First-principles data

compound  space group  method  result
Co3IrGa12  Amm2, no. 38  GGA-PBEsol  density 7.897 g/cm³; mean distance to the nearest neighbour 2.360 Å; lattice constant a 6.458 Å; lattice constant b 8.889 Å; lattice constant c 8.833 Å; mean distance from Ir to its 8 nearest neighbours 2.511 Å
Pd4Si3Ge  Pm  GGA-PBEsol  density 8.116 g/cm³; mean distance to the nearest neighbour 2.445 Å; lattice constant a 5.642 Å; lattice constant b 3.445 Å; lattice constant c 6.133 Å; β of the conventional cell 90.04 °
ordered In0.5Al0.5P0.75As0.25  Amm2, no. 38  r2SCAN meta-GGA  density 3.983 g/cm³; mean distance to the nearest neighbour 2.437 Å; lattice constant a 4.056 Å; lattice constant b 8.085 Å; lattice constant c 11.48 Å; mean distance from Al to its 4 nearest neighbours 2.410 Å
TiGeSi2C2Sn2  P3m1  GGA-PBE  density 4.808 g/cm³; mean distance to the nearest neighbour 2.217 Å; lattice constant a 3.558 Å; lattice constant c 13.80 Å; mean distance from Ge to its 3 nearest neighbours 2.401 Å; mean distance from Ti to its 3 nearest neighbours 2.625 Å